When ReSSe (P-6m2) is calculated with PBE+D3(BJ), the density of states within about 0.2 eV of the Fermi level is 0.823 states/eV per atom.

We ran PET-OMat-S (machine-learned potential) on WSiC2 (P3m1) (-1% biaxial strain parallel to (0001)) and found that its energy relative to the unstrained cell is 2.867 meV/atom and its mean in-plane stress, positive in tension is -4.045 GPa.

We ran DFT-PBE on a sheet of PtZrS4 (+1.6% uniaxial strain along the shortest lattice vector, other dimensions fixed) and found that its computed smallest direct gap is 1.077 eV.

In experiments on C (phase not stated), the band gap is 5.3 eV. We ran HSE06@PBE on lonsdaleite (carbon) (P63/mmc) and found that its computed band gap is 4.31 eV.

We ran DFT-PBEsol on Zn2NiTi (Fm-3m) and found that its density of states within about 0.2 eV of the Fermi level is 0.506 states/eV per atom and its mean Fermi velocity is 2.894 10⁵ m/s.

We ran DFT-PBEsol on MgZnSn2O6 (R3) and found that its elastic constant C13 is 89.66 GPa, its elastic constant C33 is 219.1 GPa, its elastic constant C44 is 49.40 GPa, its Poisson's ratio (Hill average) is 0.321, its longitudinal speed of sound in a polycrystal is 6.240 km/s and its transverse speed of sound in a polycrystal is 3.207 km/s.

We ran DFT-r2SCAN on Ni2Cu3 (C2/m) (+2.4% biaxial strain in the (001) plane) (remark: doubtful) and found that its density of states within about 0.2 eV of the Fermi level is 0.738 states/eV per atom.

When SiGe (Cm) (+3% biaxial strain parallel to (001)) is calculated with DFT-PBE, the lattice constant a is 17.81 Å, the lattice constant b is 4.091 Å, the lattice constant c is 7.863 Å, the density is 3.607 g/cm³, the mean distance to the nearest neighbour is 2.436 Å and the shortest distance from Si to its first shell of neighbours is 2.401 Å.

When a sheet of AsI3 (arsenic(III) iodide) is calculated with DFT-r2SCAN, the computed smallest direct gap is 2.496 eV.

We ran DFT-PBEsol on CuAu-ordered Ga2AsSb (P-4m2) (remark: doubtful) and found that its density is 5.458 g/cm³.

We ran HSE06@PBE on AlGaIn2Se6 (Cm) and found that its computed band gap is 1.04 eV.

We ran DFT-PBEsol on GaYN2 (P-4m2) and found that its mean electron effective mass is 0.22 m_e.

We ran DFT-HSE06 on MgZn3S3Te (P3m1) (-1.5% uniaxial strain along [11-20]) and found that its computed band gap is 1.25 eV.

We ran DFT-r2SCAN on Hg2AuPtGe2 (R-3m) (remark: doubtful: it includes the strain energy of another functional's geometry) and found that its formation energy is 0.00 eV/atom.

When HfRuN (Pm) is calculated with PET-OMat-S (machine-learned potential) (remark: without LO-TO splitting), the highest zone-center phonon frequency is 567 cm-1.

We ran DFT-PBE on Cs2Ge2Br3I3 (Pmmm) (P = 1.5 GPa) and found that its lattice constant a is 5.462 Å, its lattice constant b is 5.752 Å, its lattice constant c is 11.78 Å, its density is 4.629 g/cm³ and its mean distance to the nearest neighbour is 3.039 Å.

We ran DFT-PBEsol on MoNiSr2Se6 (Fm-3m) and found that its volume is 23.1 Å³/atom.

We ran WC on Al6P5As (P3m1) (+2% biaxial strain parallel to (0001)) and found that its computed smallest direct gap is 2.048 eV.

We ran rev-vdW-DF2 on InB7N8 (Cmm2) (P = 4 GPa) (remark: doubtful: the k-points may have missed a band edge, or a crossing of bands) and found that its mean electron effective mass is 0.86 m_e.

We ran DFT-PBEsol on TiAl (P4/nmm) (+3% uniaxial strain along [110]) and found that its mean transverse strain is -1.156 %.

When AuLi3Br4 (I4/mmm) is calculated with DFT-PBE, the density of states within about 0.2 eV of the Fermi level is 0.087 states/eV per atom, the shear modulus (Hill average) is 12.34 GPa, the Young's modulus (Hill average) is 32.53 GPa, the elastic constant C11 is 52.37 GPa, the elastic constant C12 is 22.59 GPa and the elastic constant C13 is 21.47 GPa.

When unstrained BN (hexagonal, P63/mmc) is measured, the band gap is 5.97 eV (bulk). When h-boron nitride (uniaxial strain ε = -2% along [11-20]) is calculated with HSE06@PBE, the computed band gap is 4.88 eV.

When Ga6Ni8Fe8Si7 (Fm-3m) is calculated with DFT-PBE, the lattice constant a is 11.22 Å.

When VTaLi2O6 (R-3) is calculated with DFT-r2SCAN (remark: doubtful), the hole mass (harmonic mean over directions) is 1.887 m_e.